ordered Mg1.5Zn0.5SiO4 (R-3m), (0001) biaxial strain, ε = +0.8%
functional: GGA-PBE
elastic strain energy: 1.280 meV/atom
mean in-plane stress σ_∥ (positive = tensile): 2.914 GPa

rutile HfO2 (P4_2/mnm), (001) biaxial strain, ε_∥ = +3.6%, ε_⊥ = 0
functional: GGA-PBE
elastic strain energy: 40.60 meV/atom
mean in-plane stress σ_∥ (positive = tensile): 13.29 GPa